First-principles data

* amorphous HfO₂ surface with an OH density of 6.7 nm⁻², reaction C4H7O2* + H* → C3H8 + CO2* at a full inhibitor layer of butanoic acid (bound by nPrCOOH + OH* → C4H7O2* + H2O; 5.0 per nm²), 1.19 nm² cell: transition-state theory on r2SCAN+rVV10 (remark: this method missed its lab check on layers' densities and losses; one patch of a glass that a learned potential made; with estimated vibrations) base-10 logarithm of the forward frequency factor in s⁻¹ at 250 °C 13.5, log10 of the forward reaction rate constant in s⁻¹, T = 250 °C -15.3
* bare Ru(0001) slab, reaction C2H5O* → C2H5* + O* at a full inhibitor layer of ethanol (bound by EtOH → C2H5O* + ½ H2; 5.7 per nm²), 1.57 nm² cell: transition-state theory on r2SCAN+rVV10 (remark: this method missed its lab check on layers' densities and losses; the reference surface relaxed to a lower form; with estimated vibrations) base-10 logarithm of the forward frequency factor in s⁻¹ at 250 °C 13.0, log10 of the forward reaction rate constant in s⁻¹, T = 250 °C -0.4